Calculated properties

Task: estimate the MACE-MPA-0 (machine-learned potential) result for Mg3HfTi2Ni6 [Cmmm] (remark: without LO-TO splitting).
Answer: highest-frequency Γ mode without LO–TO splitting 263 cm-1

Q: What does DFT (PBEsol) give for GaIn4P4Sb [Imm2]?
A: The formation energy from the elements is -0.16 eV/atom.

Q: What does DFT (PBEsol) give for NiPt3MnFe [P4mm] (pressurized to 2 GPa) (remark: not the ground state)?
A: The electronic DOS in a window of about ±0.2 eV centered on the Fermi energy is 1.292 states/eV per atom, the spin polarization near the Fermi level is 9.84 %, the maximum spin magnetic moment on a single atom is 3.319 Bohr magnetons and the orbital moment of the most magnetic element is 0.052 Bohr magnetons.

Q: What does PET-OMat-S (machine-learned potential) give for InCu2RhSc4 [R-3m]?
A: The volume per atom is 18.5 Å³ per atom.

Q: What does rev-vdW-DF2 give for MnSe [P-3m1] ((0001)-plane biaxial strain: -1%)?
A: The magnetic moment is 0.00 μB/atom.

Task: estimate the hybrid DFT (HSE06) result for HgSbTe2 [Amm2].
Answer: electronic DOS in a window of about ±0.2 eV centered on the Fermi energy 0.314 states/eV per atom and mean Fermi speed 9.018 10⁵ m/s

Task: estimate the DFT (r2SCAN) result for Ni2Pt2CoRu3 [Pmmm].
Answer: electronic DOS in a window of about ±0.2 eV centered on the Fermi energy 0.909 states/eV per atom, spin polarization near the Fermi level -35.70 % and maximum spin magnetic moment on a single atom 2.092 Bohr magnetons

Q: What does MACE-MPA-0 (machine-learned potential) give for In2Mg [I4/mmm] (under uniaxial strain of +1.5% in the [110] direction)?
A: The E(ε) − E(0) is 0.374 meV per atom and the uniaxial stress (tension positive) is 0.320 GPa.

Task: estimate the hybrid DFT (HSE06) result for monoclinic Ag2CO3.
Answer: shortest Ag–neighbor distance in the first coordination shell 2.201 angstrom and longest Ag–neighbour distance in the first coordination sphere 2.461 angstrom

Task: estimate the SevenNet-0 (machine-learned potential) result for Ag2BaGeSSe3 [Cm] (under uniaxial strain of -2.25% in the [100] direction).
Answer: E(ε) − E(0) 0.719 meV per atom and uniaxial stress (tension positive) -0.395 GPa

Q: What does DFT (PBEsol) give for Fe3MnTe4 [P-42m]?
A: The a is 5.685 angstrom, the c-axis length is 5.617 angstrom, the mass per unit volume is 6.704 g/cm^3 and the mean nearest-neighbour distance is 2.527 angstrom.

Q: What does HISS+SOC give for K2O [R-3m]?
A: The computed electronic band gap is 2.15 eV.